orthorhombic MgAg<sub>14</sub>In (space group Amm2) | DFT (r2SCAN) | mean net atomic charge of Mg from Bader analysis: 1.56 e | mean net atomic charge of Ag from Bader analysis: -0.12 e | mean net atomic charge of In from Bader analysis: 0.11 e
tetragonal Y<sub>4</sub>Te<sub>7</sub> (space group P-42m) | r2SCAN+rVV10 | mean net atomic charge of Y from Bader analysis: 1.81 e | mean net atomic charge of Te from Bader analysis: -1.04 e
monoclinic SrTi<sub>4</sub>O<sub>8</sub> (space group C2/m) | r2SCAN+U | mean net atomic charge of Sr from Bader analysis: 1.69 e | mean net atomic charge of Ti from Bader analysis: 2.19 e | mean net atomic charge of O from Bader analysis: -1.31 e
KC4N3 (space group P-1) | DFT (r2SCAN) | mean net atomic charge of K from Bader analysis: 0.89 e | mean net atomic charge of C from Bader analysis: 0.80 e | mean net atomic charge of N from Bader analysis: -1.36 e